gas-phase reaction Zn(acac)2 → Zn(acac) + acac, acac: acetylacetonato
functional: PBE0-D3(BJ)
initial-state Zn-O bond length for the ligand that is lost: 1.937 Å
total Mayer-Wiberg bond order to the leaving ligand: 0.42
Q_Bader(L), L = leaving ligand, reactant geometry: -0.69 e
electronic dissociation energy to unrelaxed fragments: 474 kJ mol⁻¹

gas-phase reaction Zn(OH) → Zn + OH
functional: PBE0-D3(BJ)
initial-state Zn-O bond length for the ligand that is lost: 1.813 Å
total Mayer-Wiberg bond order to the leaving ligand: 0.51
relaxed force constant (1/compliance constant) of the scissile bond: 268 N/m
Q_Bader(L), L = leaving ligand, reactant geometry: -0.61 e
electronic dissociation energy to unrelaxed fragments: 183 kJ mol⁻¹

the gas-phase reaction Zn(OMe)2 → Zn(OMe) + OMe
functional: PBE0-D3(BJ)
initial-state Zn-O bond length for the ligand that is lost: 1.752 Å
total Mayer-Wiberg bond order to the leaving ligand: 0.48
relaxed force constant (1/compliance constant) of the scissile bond: 369 N/m
Q_Bader(L), L = leaving ligand, reactant geometry: -0.61 e
electronic dissociation energy to unrelaxed fragments: 343 kJ mol⁻¹

gas-phase reaction ZnF(OH) → ZnF + OH
functional: PBE0-D3(BJ)
initial-state Zn-O bond length for the ligand that is lost: 1.748 Å
total Mayer-Wiberg bond order to the leaving ligand: 0.54
relaxed force constant (1/compliance constant) of the scissile bond: 386 N/m
Q_Bader(L), L = leaving ligand, reactant geometry: -0.59 e
electronic dissociation energy to unrelaxed fragments: 400 kJ mol⁻¹

gas-phase reaction Zn(OSiMe3)2 → Zn(OSiMe3) + OSiMe3
functional: PBE0-D3(BJ)
initial-state Zn-O bond length for the ligand that is lost: 1.741 Å
total Mayer-Wiberg bond order to the leaving ligand: 0.46
relaxed force constant (1/compliance constant) of the scissile bond: 389 N/m
Q_Bader(L), L = leaving ligand, reactant geometry: -0.63 e
electronic dissociation energy to unrelaxed fragments: 429 kJ mol⁻¹

gas-phase reaction Zn(acac)2(OMe2) → Zn(acac)2 + Me2O, acac: acetylacetonato
functional: PBE0-D3(BJ)
remark: a ligand is only loosely held
initial-state Zn-O bond length for the ligand that is lost: 2.519 Å
total Mayer-Wiberg bond order to the leaving ligand: 0.05
Q_Bader(L), L = leaving ligand, reactant geometry: 0.02 e
electronic dissociation energy to unrelaxed fragments: 35 kJ mol⁻¹

gas-phase reaction Zn(OH)2 → Zn(OH) + OH
functional: PBE0-D3(BJ)
initial-state Zn-O bond length for the ligand that is lost: 1.754 Å
total Mayer-Wiberg bond order to the leaving ligand: 0.51
relaxed force constant (1/compliance constant) of the scissile bond: 377 N/m
Q_Bader(L), L = leaving ligand, reactant geometry: -0.61 e
electronic dissociation energy to unrelaxed fragments: 409 kJ mol⁻¹

gas-phase reaction ZnMe(acac) → ZnMe + acac, acac: acetylacetonato
functional: PBE0-D3(BJ)
initial-state Zn-O bond length for the ligand that is lost: 1.946 Å
total Mayer-Wiberg bond order to the leaving ligand: 0.37
Q_Bader(L), L = leaving ligand, reactant geometry: -0.70 e
electronic dissociation energy to unrelaxed fragments: 469 kJ mol⁻¹